Calculated properties

crystal & space group & case & functional & remark & result \\
\hline
CoZr3Ni2Si3 & P3m1 & - & PET-MAD-S 1.6 (machine-learned potential) & - & mean atomic volume 16.6 A^3/atom \\
CoNiAs2 & #164 & -0.8% uniaxial strain parallel to [11-20] & PBE & - & unit-cell parameter a 3.611 Å; cell length c 5.024 Å; calculated density 7.874 g/cm³; nearest-neighbor distance averaged over all atoms 2.416 Å; shortest Ni–X distance (X in the first shell) 2.453 Å; d_max from Ni to its first coordination shell 2.512 Å \\
Ti2PtNiSi2 & #11 & - & PBEsol & doubtful: the average over energy may be far from the value at the Fermi level itself, and can even change the other way & electronic DOS in a window of about ±0.4 eV centered on the Fermi energy 0.515 states/eV per atom \\
TiTaO4 & P-421m & -1.5% biaxial strain in the (001) plane & AM05 & - & mean atomic volume 11.0 A^3/atom \\